At the r2SCAN+rVV10 level, the (123̄1) face of AgTe₂ (space group P3̄m1, No. 164) (remark: perhaps lowered by a distortion) shows a surface energy per unit area of 0.41 J/m^2.

At the r2SCAN meta-GGA level, the (321) face of Zr₆InSb (space group Pm3̄, No. 200) shows a surface energy per unit area of 1.60 J/m^2.

According to r2SCAN meta-GGA, the (100) surface of TiRhBi (space group F-43m) has a surface energy per unit area of 1.41 J/m^2.

According to r2SCAN+rVV10, the (21̄0) face of ThGe₄S₆ (space group P1̄, No. 2) has a surface energy per unit area of 0.25 J/m^2.

At the r2SCAN meta-GGA level, the (111) face of NaNiF₅ (space group P2₁2₁2₁, No. 19) (NM calculation) (remark: perhaps lowered by a distortion) shows a surface energy per unit area of 0.41 J/m^2.

At the r2SCAN+rVV10 level, the (210) face of AgGa₃ (space group Pm3̄m, No. 221) shows a surface energy per unit area of 0.61 J/m^2.

According to r2SCAN meta-GGA, the (100) face of MgMnSe₂ (space group P4̄m2, No. 115) has a surface energy per unit area of 0.54 J/m^2.

According to r2SCAN meta-GGA, the (110) face of Ca₂Ta₂O₇ (space group Imma, No. 74) has a surface energy per unit area of 1.05 J/m^2.

According to r2SCAN+rVV10, the (10-2) surface of TlNbSe3 (space group P21/c) has a surface energy per unit area of 0.38 J/m^2.

According to r2SCAN+rVV10, the (100) face of LiLuMg₁₈Se₁₆S₄ (space group P4/mmm, No. 123) has a surface energy per unit area of 0.58 J/m^2.

At the r2SCAN meta-GGA level, the (110) surface of CsCu3S3 (space group Pm-3n) shows a surface energy per unit area of 0.43 J/m^2.

At the r2SCAN meta-GGA level, the (102) surface of HfW2N4 (space group Pmc21) shows a surface energy per unit area of 2.40 J/m^2.

At the r2SCAN meta-GGA level, the (104) face of HfNb₂Cu (space group P4/nmm, No. 129) shows a surface energy per unit area of 2.05 J/m^2.

At the r2SCAN meta-GGA level, the (100) surface of LiTi3N4 (space group Pm-3m) shows a surface energy per unit area of 1.29 J/m^2.

At the r2SCAN meta-GGA level, the (0001) face of KNa₃Li₄(O₂)₄ (space group P3̄m1, No. 164) shows a surface energy per unit area of 0.82 J/m^2.

According to r2SCAN meta-GGA, the (110) face of TlBaLaSi₃O₉ (space group Cc, No. 9) has a surface energy per unit area of 0.68 J/m^2.

At the r2SCAN meta-GGA level, the (21-1) surface of Ti5N2 (space group C2/c) shows a surface energy per unit area of 2.40 J/m^2.

According to r2SCAN+rVV10, the (01-18) surface of TlAgBi2Se4 (space group R-3m) has a surface energy per unit area of 0.43 J/m^2.

According to r2SCAN meta-GGA, the (101̄1) face of RuB (space group P6₃/mmc, No. 194) has a surface energy per unit area of 2.33 J/m^2.

According to r2SCAN meta-GGA, the (331) face of ordered Hf₁.₅Ti₀.₅Ni (space group Fd3̄m, No. 227) (NM calculation) has a surface energy per unit area of 2.19 J/m^2.

According to r2SCAN meta-GGA, the (100) face of As₂TeO₈ (space group P2₁/c, No. 14) has a surface energy per unit area of 0.62 J/m^2.

At the r2SCAN meta-GGA level, the (510) face of Sr₃SnO₄ (space group I4̄3m, No. 217) shows a surface energy per unit area of 0.64 J/m^2.

According to r2SCAN meta-GGA, the (100) surface of TiSi31C32 (space group P-43m) (remark: may be polar) has a surface energy per unit area of 3.50 J/m^2.

At the r2SCAN meta-GGA level, the (0001) face of kagome Fe₃Sn₂ (space group R3̄m, No. 166) shows a surface energy per unit area of 0.94 J/m^2.

According to r2SCAN+U, the (021) face of Bi₂MnTiO₆ (space group Pm, No. 6) (remark: may be polar) has a surface energy per unit area of 0.82 J/m^2.

According to r2SCAN meta-GGA, the (100) face of L21 MnCo₂As has a surface energy per unit area of 1.25 J/m^2.

According to r2SCAN meta-GGA, the (211) face of LiBTe₂ (space group I4̄2d, No. 122) has a surface energy per unit area of 0.32 J/m^2.

According to r2SCAN meta-GGA, the (100) face of Ir₈Pt₈BeSi₇ (space group F4̄3m, No. 216) has a surface energy per unit area of 2.25 J/m^2.

According to r2SCAN meta-GGA, the (112̄0) face of SiC (space group P6₃, No. 173) has a surface energy per unit area of 2.64 J/m^2. In the lab, SiC (phase not stated) shows a mean surface energy of 2.8 J/m² (ceramic).

At the r2SCAN meta-GGA level, the (211) face of C₂ON₂ (space group Pbcn, No. 60) shows a surface energy per unit area of 0.48 J/m^2.

At the r2SCAN+rVV10 level, the (101̄0) face of wurtzite AlSb (space group P6₃mc, No. 186) shows a surface energy per unit area of 0.67 J/m^2.

At the r2SCAN meta-GGA level, the (017) face of Ag₃Au₃In (space group Imm2, No. 44) shows a surface energy per unit area of 0.80 J/m^2.